DFT-r2SCAN run on ZrPbO₄ (001) surface (space group P2₁2₁2, orthorhombic) finished: surface energy = 1.1 J/m²
DFT-r2SCAN run on Pt₃Mo (001) surface (space group Pmmn, orthorhombic) finished: surface energy = 1.9 J/m²
r²SCAN+U run on Ta₂Mn₄O₉ (101̄3) surface (space group P3̄c1, trigonal) finished: surface energy = 1.0 J/m²
DFT-r2SCAN run on Sc2Pt4Al3 (space group Cmce), (110) surface finished: surface energy = 1.6 J/m²